Simulation summary

| compound | system | theory | remark | result |
|---|---|---|---|---|
| Ru(0001) surface with a 1/4 ML p(2×2) oxygen adlayer in hcp hollow sites | Zn atom (bonded to 2 C, and to Ru of the surface) of intact adsorbed ZnMe2, coverage 0.99 × 10¹⁴ cm⁻² | r2SCAN ΔSCF on r2SCAN+rVV10 geometries | not checked against measurements; at best metastable, as a reacted form is lower | core-level Zn 2p3/2 binding-energy shift (relative to Zn bonded to 2 C in gaseous ZnMe2, after adding the adsorbate-free surface's work function) -2.15 eV; initial-state part of the Zn 2p3/2 shift (relative to Zn bonded to 2 C in gaseous ZnMe2, after adding the adsorbate-free surface's work function) 0.53 eV; final-state (screening) part of the Zn 2p3/2 shift (relative to Zn bonded to 2 C in gaseous ZnMe2, after adding the adsorbate-free surface's work function) -2.68 eV |
| clean (110) surface of tungsten | Zn atom (bonded to 4 W of the surface) of the adsorbed product of the step ZnEt* → Zn* + Et* (earlier: ZnEt2 dissociates at its bond to Et), coverage 0.88 × 10¹⁴ cm⁻² | r2SCAN ΔSCF on r2SCAN+rVV10 geometries | not checked against measurements; the product may have lower forms | work-function-corrected Zn 2p3/2 core-level shift relative to Zn bonded to 2 C in gaseous ZnEt2 (adsorbate-free surface Φ added) -2.47 eV; initial-state part of the Zn 2p3/2 shift (relative to Zn bonded to 2 C in gaseous ZnEt2, after adding the adsorbate-free surface's work function) 1.02 eV; final-state (screening) part of the Zn 2p3/2 shift (relative to Zn bonded to 2 C in gaseous ZnEt2, after adding the adsorbate-free surface's work function) -3.49 eV |
| Si(100)-(2×1), with one Cl on each dimer atom | Zn atom (in CH3Zn; bonded to C, and to Cl of the surface) of reacted ZnMe2 (split into CH3ClZn (with Cl from the slab, with no bond to the surface) and CH3 (on Si)), coverage 0.85 per nm² | PBEsol ΔSCF on r2SCAN+rVV10 geometries | not checked against measurements; other products may be lower | core-level Zn 2p3/2 binding-energy shift (relative to Zn bonded to 2 C in gaseous ZnMe2) -0.26 eV |
| fluorinated hexagonal (wurtzite) ZnO(10-10) with a surface F density of 11.9 nm⁻² | surface Zn atom (bonded to 3 O, and to Cl of the adsorbate; 2.6 Å below the adsorbate-free surface's top heavy atom) beside reacted TiCl4 (split into Cl3Ti (on F, O and Zn) and Cl (on Zn)), coverage 0.75 × 10¹⁴ cm⁻² | r2SCAN ΔSCF on r2SCAN+rVV10 geometries | its lab check passed, but had no case like this; the surface is metastable, as it has a lower form; other products may be lower | Zn 2p3/2 binding energy shift relative to the substrate peak 0.25 eV; Zn 2p3/2 CLS in the initial-state approximation, relative to the substrate peak 0.15 eV; Zn 2p3/2 core-level shift from the substrate line (final-state part only) 0.10 eV |
| am-InGaZnO4 with a surface OH concentration of 6.9 per nm² | surface Zn atom (bonded to 4 O; 2.6 Å below the adsorbate-free surface's top heavy atom) beside the adsorbed product of the step O-H* + O-ZrCl3* → (O)2ZrCl2* + HCl (earlier: ZrCl4 binds at O-H and loses Cl as HCl), coverage 0.86 × 10¹⁴ cm⁻² | r2SCAN ΔSCF on r2SCAN+rVV10 geometries | its lab check passed, but had no case like this; one small patch, and a learned potential made the glass; the surface is metastable, as it has a lower form; the product may have lower forms | Zn 2p3/2 binding energy shift relative to the substrate peak 0.18 eV; Zn 2p3/2 CLS in the initial-state approximation, relative to the substrate peak 0.00 eV; Zn 2p3/2 core-level shift from the substrate line (final-state part only) 0.18 eV |
| bare zinc-blende ZnS(110) | surface Zn atom (bonded to 3 S, and to N of the adsorbate; 0.2 Å below the adsorbate-free surface's top heavy atom) beside intact adsorbed pyridine, coverage 0.82 × 10¹⁴ cm⁻² | r2SCAN ΔSCF on r2SCAN+rVV10 geometries | its lab check passed, but had no case like this | Zn 2p3/2 binding energy shift relative to the substrate peak -0.29 eV; Zn 2p3/2 CLS in the initial-state approximation, relative to the substrate peak -0.53 eV; Zn 2p3/2 core-level shift from the substrate line (final-state part only) 0.24 eV |
| AlN(0001), with three F for every four top Al atoms | Zn atom (bonded to 2 C, and to F and 2 Al of the surface) of intact adsorbed ZnEt2, coverage 1.00 per nm² | HSE06 ΔSCF on r2SCAN+rVV10 geometries | not checked against measurements; the slab has an unscreened polarization field; at best metastable, as a reacted form is lower; a bond of the surface opens | Zn 2p3/2 core-level binding-energy shift relative to Zn with 2 C neighbours in gaseous DEZ 1.10 eV |